DFT results

We ran r2SCAN meta-GGA on nickel-site cobalt in La2Ni2Ga [P4/mbm] (substituted fraction x = 1/12) and found that its unit cell dimension a is 7.348 Å, its lattice parameter c is 3.908 Å, its average bond length at the dopant site (9 nearest neighbors) is 2.849 Å and its relative variation of the volume per atom is -0.135 %.
We ran HSE06+D3 on SbAsTe3 [Pnma] and found that its unit cell dimension a is 10.22 Å, its length of lattice vector b is 4.103 Å, its lattice parameter c is 14.79 Å, its density ρ is 6.207 g/cc, its average nearest-neighbor distance is 2.800 Å and its avg. interlayer spacing is 7.394 Å.
We ran TASK on LaB2C [R-3m] and found that its density of electronic states g(E) within roughly 0.4 eV on either side of the Fermi level is 0.245 states/eV per atom.
When Sn substituting for Hf (site 2 of 2) in Hf4ZrS10 [P-3m1] (1 in 12) is calculated with rVV10, the theoretical widest band gap in the vicinity of the Fermi level is 0.322 eV and the theoretical energy gap between occupied and unoccupied states is 0.322 eV.
We ran DFT (PBEsol) on the (100) RhCo5Ni2 surface [Pmmn] (8.1-Å-thick slab) and found that its theoretical band gap is 0.0 eV.
We ran DFT (PBEsol) on the (100) RuFeSi surface [Cmcm] (3.8-Å-thick slab) (remark: doubtful) and found that its density of electronic states g(E) within roughly 0.2 eV on either side of the Fermi level is 1.242 states/eV per atom.
When YScAl2N4 [R3m] is calculated with PET-OMat-S (machine-learned potential), the B_0 is 195 GPa.
We ran r2SCAN meta-GGA on V3B2 [Cmcm] and found that its density of electronic states g(E) within roughly 0.4 eV on either side of the Fermi level is 0.566 states/eV per atom.
We ran PBEsol+DMFT on Fe substituting for Ir (4-fold site) in Sr2MgIr3Sb4 [C222] (1 in 9) and found that its largest long-lived d-shell local moment in the paramagnetic state is 2.762 μ_B and its largest instantaneous d-shell magnetic moment is 2.837 μ_B.
When the (0001) TaAlSi surface [P3212] (6.7-Å-thick slab) is calculated with r2SCAN meta-GGA, the density of electronic states g(E) within roughly 0.2 eV on either side of the Fermi level is 0.650 states/eV per atom.
When a two-dimensional (2D) nanosheet of PtSnMoS6 [P312] (2-layer-thick film) is calculated with HSE12s, the theoretical band gap is 0.4 eV.
We ran DFT (PBEsol) on a neutral Ir-on-Mg antisite in MgIrZn [C2/m] (36-atom cell, from the pure elements) and found that its E_form is 1.9 eV.
When the (110) FeCoAl2 surface [Fm-3m] (6.0-Å-thick slab) is calculated with HISS, the density of electronic states g(E) within roughly 0.2 eV on either side of the Fermi level is 0.146 states/eV per atom, the DOS spin polarization near E_F is 46.14 % and the largest single-site spin moment (m_max) is 3.157 μ_B.
We ran HSE06 hybrid DFT on the (100) ZrMoO4 surface [Cmmm] (13.4-Å-thick slab) (remark: doubtful: it includes the strain energy of another functional's geometry) and found that its surface energy σ is 1.0 J/m².
When the (010) surface of Hf2ZrIn3 [Cmmm] (19.7 Å film) is calculated with SOGGA (remark: doubtful), the density of electronic states g(E) within roughly 0.2 eV on either side of the Fermi level is 0.699 states/eV per atom.
We ran r2SCAN meta-GGA on a neutral aluminum vacancy defect (site 3 of 4) in WMoPtAl9 [P312] (vs. pure elements, 36 atoms/cell) and found that its E_form is 1.9 eV.
When ScRh2CoC [P4/mmm] is calculated with r2SCAN meta-GGA, the density of electronic states g(E) within roughly 0.4 eV on either side of the Fermi level is 0.372 states/eV per atom.
We ran DFT-LDA on the (100) surface of ZrTi3N4 [I4/mmm] (10.8 Å film) and found that its workfunction is 3.1 eV.
We ran r2SCAN meta-GGA on AgAlSTe [Cc] and found that its B_0 is 56 GPa.
We ran r2SCAN+D3(BJ) on Rb4SbAsSn2H2 [Pm] (remark: doubtful: it includes the strain energy of another functional's geometry) and found that its heat of formation is -0.4 eV per atom.
We ran SOGGA on the (100) MgLaSn surface [I4/mmm] (4.5-Å-thick slab) and found that its workfunction is 3.0 eV.
We ran r2SCAN+rVV10 on I substituting for Te (next to 3 Mo) in WMoTe4 [P-6m2] (1 in 16) (remark: doubtful: two programs disagree under rev-vdW-DF2) and found that its lattice parameter c is 14.20 Å.
We ran rVV10 on In5Ga3Se5S3 [P3m1] and found that its heat of formation is -0.5 eV per atom.
We ran DFT (PBEsol) on oxygen-site nitrogen (site 2 of 8) in silicon dioxide (SiO2) [C2/m] (substituted fraction x = 1/24) and found that its net spin magnetic moment per cell is 1 μ_B and its largest single-site spin moment (m_max) is 0.564 μ_B.
We ran HSE06 hybrid DFT on Si substituting for In (14-fold site) in Ca4MgIn3 [R-3m] (1 in 12) and found that its substitutional energy is 0.6 eV.
Experiment gives HoPd2Si2 (I4/mmm) an ordered moment of 7.7 μB (for Ho). When HoPd2Si2 [I4/mmm] is calculated with HSE12, the density of electronic states g(E) within roughly 0.2 eV on either side of the Fermi level is 0.350 states/eV per atom, the DOS spin polarization near E_F is -6.19 % and the largest single-site spin moment (m_max) is 4.045 μ_B.
When the (111) surface of Cs2UBr6 [Fm-3m] (19.1 Å film) is calculated with DFT (PBEsol) (remark: doubtful: the run may have ended in a false, metastable or unconverged electronic or spin state), the density of electronic states g(E) within roughly 0.2 eV on either side of the Fermi level is 1.254 states/eV per atom and the largest single-site spin moment (m_max) is 2.069 μ_B.
When the (100) Zr4TiIn3 surface [I4/mmm] (4.3-Å-thick slab) is calculated with HSE03 (remark: doubtful: it includes the strain energy of another functional's geometry), the surface energy σ is 1.4 J/m².
We ran MS-PBEl on Hf2ZrAuN [P4/mmm] and found that its density of electronic states g(E) within roughly 0.4 eV on either side of the Fermi level is 0.565 states/eV per atom and its energy relative to the composition-weighted average of Hf3AuN and Zr3AuN in their Pm-3m forms is 0.414 meV/atom.
When the (110) surface of Pd2Au6Al [C2/m] (11.6 Å film) is calculated with DFT (PBEsol), the average nearest-neighbor distance is 2.626 Å, the distance between the top and bottom atomic planes of the slab is 10.69 Å and the minimum atomic pair distance r_min is 2.377 Å.
When the (010) surface of Cs2NH5 [Cm] (4.4 Å film) is calculated with r2SCAN meta-GGA, the ionization potential (IP) is 3.3 eV.
We ran HSE06 hybrid DFT on tin-site germanium in LaIr2SnSb [Cmme] (substituted fraction x = 1/6) and found that its substitutional energy is -0.2 eV.